Calculated properties

N12 predicts that a sheet of Hf3PtSe8 (C2/m) (1 layer) (remark: doubtful: it includes the strain energy of another functional's geometry) has a formation energy of -1.01 eV per atom.
MACE-MPA-0 (machine-learned potential) gives Ba3Au3Ag2 (Cmcm) a lowest optical phonon at the zone centre (negative if imaginary) of 21.64 cm⁻¹.
HSE06 predicts that an In atom occupying a Mg lattice site (In(Mg)) in MgHf2Zr (P4mm) (site fraction 1/9) has a density of states within about 0.4 eV of the Fermi level of 0.746 states/eV per atom.
LDA predicts that a Hg atom occupying an In lattice site (Hg(In)) (site 3 of 3) in In5Ga2Sb7 (F222) (site fraction 1/15) (remark: doubtful: it includes the strain energy of another functional's geometry) has a substitution energy of 0.10 eV.
vdW-DF2 gives La2Ir4GaAs3 (P-4m2) a density of states within about 0.4 eV of the Fermi level of 0.598 states/eV per atom.
LDA predicts that a neutral Pt antisite on the Ge site (Pt(Ge)) in Pt5NiGeSi2 (C2) (36-atom supercell, referenced to the pure elements) (remark: doubtful: it includes the strain energy of another functional's geometry) has a formation energy of 1.93 eV.
vdW-DF3-opt2 predicts that an Ag atom occupying a Hg lattice site (Ag(Hg)) in ordered Hg0.25Zn0.75Te (Pmn2_1) (site fraction 1/4) (remark: doubtful: it includes the strain energy of another functional's geometry) has a substitution energy of 0.44 eV.
optB86b-vdW gives an In atom occupying a Si lattice site (In(Si)) (3-fold site) in Yb3Si5 (P31m) (site fraction 1/15) (remark: doubtful: it includes the strain energy of another functional's geometry) a substitution energy of 0.84 eV.
LDA gives BaPdO3 (P63mc) (remark: doubtful) a hole mass (harmonic mean over directions) of 3.065 m_e.
r2SCAN predicts that the (010) surface plane of Ge5Si (P2_1/m) (H-terminated 4.0 Å slab) has a surface energy relative to the bulk and H2 molecules of 0.277 J/m².
r²SCAN+D3(BJ) gives an As atom occupying a Se lattice site (As(Se)) in SbSeCl (P6_3mc) (site fraction 1/18) (remark: doubtful: the moment doesn't fit the electron count, so bands are partly filled on this k-mesh) a net spin moment of the cell of 0.750 μB and a largest spin moment on one atom of 0.120 μB.
r²SCAN+D3(BJ) predicts that the (100) surface of IrGa2O6 (Pnnm) (9.0 Å film) has a density of states within about 0.2 eV of the Fermi level of 0.522 states/eV per atom.
r²SCAN+rVV10+SOC predicts that the (100) surface plane of Ta8Mo (I4/mmm) (thickness t = 14.7 Å) has a density of states within about 0.2 eV of the Fermi level of 0.889 states/eV per atom.
vdW-DF-C09 predicts that a neutral Ti antisite on the Cu site (Ti(Cu)) in TiRhCuSn (F-43m) (calculated in a cell of 32 atoms) (remark: doubtful: the moment doesn't fit the electron count, so bands are partly filled on this k-mesh) has a net spin moment of the cell of 2.547 μB and a largest spin moment on one atom of 0.969 μB.
MACE-MPA-0 (machine-learned potential) predicts that a neutral Ca vacancy (next to 4 Ca and 12 Pd) in Ca3MgPd8 (P1) (36-atom cell, from the pure elements) has a formation energy of 2.55 eV.
HSE06 gives a neutral native Ge interstitial (Ge(i)) in ordered Sn0.3Ge0.3Si0.4 (Cm) (30-atom supercell, referenced to the pure elements) (remark: doubtful: it includes the strain energy of another functional's geometry) a formation energy of 3.61 eV.
r2SCAN predicts that the (001) surface plane of Fe2Co (Fmmm) (thickness t = 11.9 Å) has a magnetic moment of 2.43 μB per atom.
r2SCAN gives S substituting for As (site 1 of 6) in In5Ga3As8 (Pmm2) (1 in 16) (remark: doubtful) a substitution energy of 0.11 eV.
BEEF-vdW gives a neutral Ca vacancy in CaPdO3 (Cmcm) (30-atom cell) a net spin moment of the cell of 2 μB and a largest spin moment on one atom of 0.258 μB.
PBEsol gives the (100) surface of Na2CrO4 (I-42m) (8.3 Å film) a surface energy of 0.29 J/m².
PBEsol predicts that the (001) surface of Ca8Y (I4/mmm) (5.4 Å film) has a surface energy of 0.54 J/m².
r2SCAN predicts that Cd2SiGeP4 (I-4) has a transverse speed of sound in a polycrystal of 3.100 km/s and an elastic Debye temperature of 367.8 K.
r2SCAN gives a neutral O vacancy defect (Va(O)) (site 1 of 3) in Zn2V3O8 (C2/m) (calculated in a cell of 26 atoms) (remark: doubtful: the cells may be in different spin or electronic states, so their differences needn't come from the stated change) a mean outward shift of the defect site's first shell of neighbours of -0.048 Å and a largest shift of a host atom of 0.339 Å.
SevenNet-l3i5 (machine-learned potential) predicts that Mg2MnIBr5 (Cm) (remark: doubtful: it includes the strain energy of another functional's geometry) has an energy of mixing from Mg2MnI6 and Mg2MnBr6 in the P-31m structure of 6.095 meV/atom.
HSE12s predicts that the (100) surface of Ba2MgAs2 (Cmc21) (6.8 Å film) (remark: doubtful: it includes the strain energy of another functional's geometry) has a surface energy of 0.84 J/m².
PET-OMAD-S (machine-learned potential) predicts that Au8Sn (I4/mmm) has a volume of 17.6 Å³ per atom.
r2SCAN predicts that the (100) surface plane of Fr2PtH2 (I4/mmm) (thickness t = 4.4 Å) has an electron affinity of 0.91 eV.
HSEsol gives the (001) surface plane of CsYbI3 (Pnma) (thickness t = 12.5 Å) (remark: 4f levels left out) an ionization energy of 6.92 eV.
HSE06 gives a Cl atom occupying an O lattice site (Cl(O)) in AgZn2AlO4 (I-42m) (site fraction 1/20) a computed widest gap near the Fermi level of 1.753 eV and a computed gap between filled and empty levels of 0.000 eV.
PBEsol predicts that the (001) surface plane of FeCo4Ni4 (I4/mmm) (thickness t = 5.2 Å) has a surface energy of 2.88 J/m².
AM05 predicts that the (100) surface plane of Au3GaSn (P2_1/m) (thickness t = 10.9 Å) has a density of states within about 0.2 eV of the Fermi level of 0.328 states/eV per atom.
r2SCAN predicts that WMn2Ga (P4/mmm) (remark: doubtful) has a formation energy of -0.01 eV per atom.